Calculated properties

rhombohedral BaTiO3, Pb_Ti, substitution level 1/7 / SCAN (remark: doubtful: it includes the strain energy of another functional's geometry) / energy of substitution: 7.85 eV
PtSiS, thin (100)-oriented layer, thickness: approx. 9 Å / HSE06 / electron affinity (EA): 4.60 eV
Ti2Sn3Se10 (C2/m, monoclinic) / LDA (VWN) / average DOS within approximately ±0.4 eV of the Fermi level: 0.441 states/eV per atom
K7NbAs4 (Pmn21), neutral K vacancy (11-fold site), 24-atom cell / r2SCAN / average nearest-neighbor outward relaxation at the defect site: -0.201 Å / maximum change in position of a host atom: 1.107 Å
LaPd6Cu6 (C2/m), neutral N interstitial, 26-atom cell / optB88-vdW / average DOS within approximately ±0.4 eV of the Fermi level: 0.409 states/eV per atom
In4GaP5 (I-4m2, tetragonal) / HSE06 / theoretical minimum direct band gap: 1.487 eV [experiment: Ga0.2In0.8P (alloy, F-43m): band gap = 1.54 eV (single crystal, 300 K, direct, absorption)]
Mn3Pd12Sb (P4/mmm, tetragonal) / PBEsol / lattice parameter a: 3.904 Å / unit cell dimension c: 15.43 Å
Au2Si (Fm-3m, cubic), In_Si, substitution level 1/16 / PBEsol / average DOS within approximately ±0.4 eV of the Fermi level: 0.366 states/eV per atom